Calculated properties

Task: estimate the r²SCAN ΔSCF on r²SCAN+rVV10 geometries result for a surface Hf atom (bonded to 6 O and H; 1.0 Å below the adsorbate-free surface's top heavy atom) beside reacted SiH3(NiPr2) (split into C6H16NSi (on Hf and O) and H (on Hf)) on bare m-HfO₂(001) surface (areal coverage of 0.95 per square nanometer) (remark: its lab check passed, but had no case like this; the surface is metastable, as it has a lower form; its calibration, in a metal, may not carry over; other products may be lower; less sure for a transition metal in a compound).
Answer: core-level Hf 4f7/2 binding energy (from the vacuum level of the adsorbate-free surface, calibrated to one measured line) 21.88 eV